DFT results

a regular Si-Si bond with added H and OH near the interface of SiO2 on Si(001) (model 2), 1.9 Å into the Si from interface 1
functional: HISS
remark: one site in one model; a lower structure may be missing; not checked against measurements
passivation reaction energy (negative if exothermic) exchanging atoms with H2 molecules and O2 molecules (Fermi level at mid-gap of Si): -3.57 eV
passivation reaction energy (negative if exothermic) from H2O (Fermi level at mid-gap of Si): -0.82 eV